{"compound": "anatase (titanium(IV) oxide)", "system": "Al-on-Ti substitution complexed with an Y-on-Ti substitution, charge -1, spin 1/2, about Cs symmetry, nucleus: Ti with 6 O at 1.83 to 2.16 Å, 2.16 Å from the atom with the most spin", "method": "r²SCAN on HSE06 geometries", "remark": "this charge is never the stable one", "⁴⁷Ti QCC [MHz]": 32.7, "local spin population from Voronoi analysis [electrons]": -0.020}